| Formula | Symmetry | Theory | Remark | Result |
|---|---|---|---|---|
| MgNb2S4 | Pnnm | r2SCAN+SOC | - | hole effective mass (harmonic mean over directions) 0.526 m₀ |
| GeS<sub>3</sub>Sn | P2<sub>1</sub>/c, no. 14 | DFT (LDA) | - | hole effective mass (harmonic mean over directions) 0.875 m₀ |
| Au<sub>2</sub>Ba<sub>2</sub>LuScTe<sub>6</sub> | C2/m, no. 12 | DFT (PBEsol) | doubtful: the gap is so narrow that the bands may be inverted | hole effective mass (harmonic mean over directions) 0.231 m₀ |
| KYSiSe3S | P21 | DFT (PBEsol) | - | hole effective mass (harmonic mean over directions) 0.722 m₀; mixing energy relative to KYSiS<sub>4</sub> and KYSiSe<sub>4</sub> in the P21 structure -1.945 meV/atom |
| Br<sub>5</sub>ClLiRbSn | P1, no. 1 | DFT (PBEsol) | doubtful | hole effective mass (harmonic mean over directions) 2.029 m₀ |
| Cd<sub>3</sub>S<sub>2</sub>Se<sub>2</sub>Te<sub>2</sub>Zn<sub>3</sub> | Pm, no. 6 | DFT (PBEsol) | - | hole effective mass (harmonic mean over directions) 0.175 m₀; mixing energy relative to Cd<sub>3</sub>Zn<sub>3</sub>S<sub>2</sub>Se<sub>4</sub> and Cd<sub>3</sub>Zn<sub>3</sub>S<sub>2</sub>Te<sub>4</sub> in the Pm structure 0.009 meV/atom |
| O<sub>6</sub>SeSr<sub>2</sub>Zn | Fm-3m, no. 225 | DFT (r2SCAN) | doubtful | hole effective mass (harmonic mean over directions) 1.132 m₀ |
| Ag<sub>2</sub>MgS<sub>4</sub>Si | I-42m, no. 121 | DFT (PBEsol) | doubtful | hole effective mass (harmonic mean over directions) 1.046 m₀ |